Calculated properties

## CrBaSTe [Pmm2, no. 25]
DFT (PBEsol) results
remark: doubtful
a-axis lattice constant: 4.475 Å

## Si2GeSn [R3m, no. 160], (0001)-plane biaxial strain: -2.4%
DFT (PBEsol) results
a-axis lattice constant: 3.966 Å
cell parameter along the c axis: 20.36 Å
density ρ: 4.445 g/cm3
mean nearest-neighbor separation: 2.426 Å
shortest Sn nearest-neighbour distance: 2.539 Å
maximum first-shell Sn–neighbour separation r_max: 2.587 Å

## Mg4TeO7 [F-43m]
DFT (PBEsol) results
a-axis lattice constant: 8.600 Å
density ρ: 3.518 g/cm3
mean nearest-neighbor separation: 1.915 Å
shortest Te nearest-neighbour distance: 1.972 Å
maximum first-shell Te–neighbour separation r_max: 1.972 Å

## WMoN2 (tungsten molybdenum nitride) [Cc, no. 9], (010)-plane biaxial strain: +0.5%
r2SCAN meta-GGA results
a-axis lattice constant: 5.769 Å
unit-cell parameter b: 9.997 Å
cell parameter along the c axis: 5.688 Å
density ρ: 12.47 g/cm3
mean nearest-neighbor separation: 2.158 Å
shortest Mo nearest-neighbour distance: 2.138 Å